{"compound": "rhombohedral Ge₄Li₃MoNb₃Ru₄", "space_group": "R3m, rhombohedral", "system": "temperature: 300", "method": "Boltzmann equation in PET-MAD, on a structure that the potential relaxed and DFT didn't", "MLIP-BTE ⟨κ_lat⟩ at 300 K [W/m·K]": 15.11, "κL along the highest-κL direction (BTE, MLIP, 300 K) [W/m·K]": 16.30, "lowest principal lattice thermal conductivity (LTC) at 300 K from a phonon BTE calculation with a machine learning potential (MLP) [W/m·K]": 14.52, "ratio of κL along the most conductive direction to that along the least conductive at 300 K (Boltzmann transport, ML interatomic potential)": 1.12, "isotropic average of κl at 300 K in the absence of isotopic disorder (MLFF-based Boltzmann transport calculation) [W/m·K]": 16.20, "average phonon linewidth-to-frequency ratio at 300 K from the Boltzmann transport equation with a machine-learned interatomic potential [%]": 0.70}